Simulation summary

ordered AlP0.8Sb0.2 [R3m], uniaxial strain ∥ [0001]: -0.75% | HSE | volume 22.0 Å³/atom
WMoC [Pca2_1] | GGA-PBEsol | density of states within about 0.4 eV of the Fermi level 0.519 states/eV per atom
Na2MgTiS4 [I-42m] | PET-MAD-S 1.6+D3(BJ) (machine-learned potential) | lowest optical phonon at the zone centre (negative if imaginary) 89.26 cm⁻¹
BiSbSeTe2 [R3m] | vdW-DF-cx (remark: doubtful: it includes the strain energy of another functional's geometry) | energy of formation -0.24 eV/atom
K2SrSb2O7 [I4/mmm] | GGA-PBEsol | elastic Debye temperature 447.9 K
SrCo2O3 [Cmmm], +3.38% shear, axes [001] and [010] | GGA-PBEsol (remark: doubtful) | net moment 0.45 μB/atom
BaZrSe3 [I4/mcm] | HSE (remark: doubtful: two programs disagree under PBEsol) | elastic Debye temperature 241.7 K
Ta4Os2NiPdSn4 [I-4], +3% biaxial strain parallel to (001), zero out-of-plane strain | GGA-PBEsol (remark: doubtful) | hole mass (harmonic mean over directions) 0.456 m_e
MnS2 [P-3m1], (0001) in-plane biaxial strain of +3.6% | r2SCAN+rVV10 | net moment 1.00 μB/atom
BaBiAsO6 [P312] | SevenNet-0 (machine-learned potential) | shear modulus (Hill average) 33.60 GPa | Young's modulus (Hill average) 88.11 GPa | elastic constant C11 164.6 GPa | elastic constant C12 82.57 GPa | elastic constant C13 43.79 GPa | elastic constant C33 86.30 GPa
Ta5Nb4 [Fmmm], uniaxial strain ∥ [010]: -2.25% | HSE | density of states within about 0.2 eV of the Fermi level 1.075 states/eV per atom | energy relative to the unstrained cell 5.016 meV/atom | uniaxial stress, positive in tension -3.618 GPa
Fe5Ni6Sn [C2/m] | r²SCAN | net moment 1.50 μB/atom
Sr4Bi3SbO14 [C2/m], in the unit cell of Ca4Bi3SbO14 | HSE | calculated band gap 1.99 eV
L12 Pt3Sn [Pm-3m] | HSE | density of states within about 0.2 eV of the Fermi level 0.219 states/eV per atom | mean Fermi velocity 3.881 10⁵ m/s
Cs2Zn2SbP [P-6m2] | TPSS | energy of formation -0.32 eV/atom
SrLiSeF [P4/nmm] | WC | energy of formation -2.48 eV/atom
TiFe3Ga2 [P4/mmm] | BLYP (remark: doubtful: it includes the strain energy of another functional's geometry) | energy of formation -0.09 eV/atom
Al2SSeTe [Cm] | SevenNet-l3i5 (machine-learned potential) | lowest optical phonon at the zone centre (negative if imaginary) 50.99 cm⁻¹
Ta2W3Mo2 [R-3m] | HSE | density of states within about 0.2 eV of the Fermi level 0.313 states/eV per atom | shear modulus (Hill average) 126.2 GPa | Young's modulus (Hill average) 329.8 GPa | elastic constant C11 452.9 GPa | elastic constant C12 189.3 GPa | elastic constant C13 222.6 GPa
LiGeBiTe3 [P3m1] | GAM | volume 33.8 Å³/atom
Ti2Zr2O [P4/mmm], (110) in-plane biaxial strain of -0.8% | LAK | calculated band gap 0.00 eV
Hf2VTe6 [C2/m] | AM05 (remark: doubtful: the run may have ended in a false, metastable or unconverged electronic or spin state) | net moment 0.00 μB/atom
Mn3Co3Ni2 [Immm], (100) in-plane biaxial strain of +2% | PBEsol+DMFT | largest lasting moment of a d shell in the paramagnet 3.207 μB | largest instantaneous moment of a d shell 3.446 μB
Cr3C2 [Cmcm], uniaxial strain ∥ [010]: +1.2% | HLE17 | density of states within about 0.2 eV of the Fermi level 0.852 states/eV per atom